First-principles data

- hexagonal boron nitride, B_N-Be_B complex, at the measured lattice, charge +3, atom: B with 3 N at 1.50 to 1.54 Å and 1 Be at 2.00 Å, part of the defect: r2SCAN ΔSCF (remark: such values missed their lab check, which had only other elements) initial-state B 1s binding-energy shift with respect to the pristine crystal 5.43 eV